DFT results

K2RuCl4F2 in C2/m / r2SCAN / average atomic basin volume of potassium from Bader analysis 21.1 Å^3 / average atomic basin volume of ruthenium from Bader analysis 11.8 Å^3 / average atomic basin volume of chlorine from Bader analysis 29.0 Å^3 / average atomic basin volume of fluorine from Bader analysis 16.0 Å^3
URuGa in P-62m / r2SCAN / average atomic basin volume of uranium from Bader analysis 20.2 Å^3 / average atomic basin volume of ruthenium from Bader analysis 19.8 Å^3 / average atomic basin volume of gallium from Bader analysis 15.0 Å^3
Li2Cr3PaN6 in C2/m / r2SCAN / average atomic basin volume of lithium from Bader analysis 3.0 Å^3 / average atomic basin volume of chromium from Bader analysis 7.6 Å^3 / average atomic basin volume of protactinium from Bader analysis 15.6 Å^3 / average atomic basin volume of nitrogen from Bader analysis 12.2 Å^3
Tl4GaBr5 in I4/mmm / r2SCAN+rVV10 / average atomic basin volume of thallium from Bader analysis 32.5 Å^3 / average atomic basin volume of gallium from Bader analysis 26.0 Å^3 / average atomic basin volume of bromine from Bader analysis 38.3 Å^3